First-principles data

one adsorbed Cl atom on an Ti(0001) substrate by PBEsol (remark: the program warned about an electronic state) → distance to the nearest Ti atom (at its lowest site) 2.47 Å, height above the clean surface's outermost atom (at its lowest site) 1.78 Å, magnitude of its Hirshfeld spin moment (at its lowest site) 0.02 μB